| Crystal | Symmetry | Case | Method | Remark | Smallest-magnitude principal component of A(²⁷Al) [MHz] | Aluminum-27 A-tensor principal value ranked second by magnitude [MHz] | Principal ²⁷Al hyperfine coupling of largest magnitude [MHz] |
|---|---|---|---|---|---|---|---|
| α-aluminum oxide | R3̄c | point defect Niᵢ, charge +1, spin 1/2, about Ci symmetry, nucleus: Al with 6 O at 1.84 to 1.99 Å, 3.68 Å from the atom with the most spin, mean of 2 alike | HSE06 | the isotropic part lacks core polarization | 2.84 | 3.01 | 4.79 |
| wurtzite AlN | P63mc | Hf on Al's site next to a vacancy of Al, charge +1, spin 3/2, about Cs symmetry, nucleus: Al with 4 N at 1.87 to 1.88 Å, 1.87 Å from the atom with the most spin, mean of 2 alike | HSE06 | the ground state is unsure; the isotropic part lacks core polarization | -8.78 | -9.84 | -10.0 |